At the HSE06 level, Hg$_4$GeS$_6$ in Cc shows a magnetic moment of 0.00 μB/atom. According to HSE06, ZnGeAsP in Cc has a magnetic moment of 0.00 μB/atom. At the r2SCAN level, Zr$_7$TaPd$_{16}$Ga$_8$ in Fm-3m shows a magnetic moment of 0.00 μB/atom. At the optB86b-vdW level, Rb$_2$HgTe$_2$ in Ibam shows a magnetic moment of 0.00 μB/atom.